DFT results

r2SCAN+rVV10 run on trigonal BaBiInBr6 (P-31c, No. 163) finished: electron occupation of the 5p subshell per barium atom = 6.0, mean energy of the filled barium 5p states measured from the valence band edge = -12.54 eV, electron occupation of the 6s subshell per bismuth atom = 2.0, mean energy of the filled bismuth 6s states measured from the valence band edge = -10.35 eV, electron occupation of the 6p subshell per bismuth atom = 2.0, electron occupation of the 5s subshell per indium atom = 1.9
DFT (r2SCAN) run on MgMnB4 (Cmmm) finished: reflectivity (450 nm) = 45 %, reflectivity (550 nm) = 50 %, reflectivity (633 nm) = 47 %, reflectivity (650 nm) = 47 %
DFT (r2SCAN) run on ScNiRh (Imma) finished: average Bader volume per Sc atom = 10.8 Å3, average Bader volume per Ni atom = 14.0 Å3, average Bader volume per Rh atom = 19.5 Å3
DFT (r2SCAN) run on monoclinic HfZrPd3 (C2/m, No. 12) finished: main component V_zz of the EFG tensor at Hf = 7.60 ×10²¹ V/m², (V_xx − V_yy)/V_zz at the Hf site = 0.33, size of the Hf NMR quadrupolar coupling C_Q = 619 MHz, highest ν_NQR(Hf) = 131 MHz, main component V_zz of the EFG tensor at Zr = 4.06 ×10²¹ V/m², (V_xx − V_yy)/V_zz at the Zr site = 0.41
r2SCAN+rVV10 run on triclinic Ba2InTe4 (P-1, No. 2) finished: valence-band separation E_v1 − E_v2 = 0.00 eV
DFT (r2SCAN) run on triclinic Sc3TaMn8 (P1, No. 1) finished: elastic modulus c11 = 166 GPa, elastic modulus c12 = 27.1 GPa, elastic modulus c13 = 22.3 GPa, elastic modulus c22 = 186 GPa, elastic modulus c23 = 19.5 GPa, elastic modulus c33 = 172 GPa
DFT (r2SCAN) run on orthorhombic NiPd5Au2 (Pbam, No. 55) finished: ⟨q_Bader⟩(Ni) = 0.51 e, ⟨q_Bader⟩(Pd) = -0.01 e, ⟨q_Bader⟩(Au) = -0.22 e
DFT (r2SCAN) run on La2Ag4GaAl3 (P-4m2) finished: ε_2 at 0.5 eV excluding the intraband (Drude) term = 68, ε_2 at 0.75 eV excluding the intraband (Drude) term = 40, ε_2 at 1 eV excluding the intraband (Drude) term = 24, ε_2 at 1.25 eV excluding the intraband (Drude) term = 21, ε_2 at 1.5 eV excluding the intraband (Drude) term = 18, ε_2 at 2 eV excluding the intraband (Drude) term = 14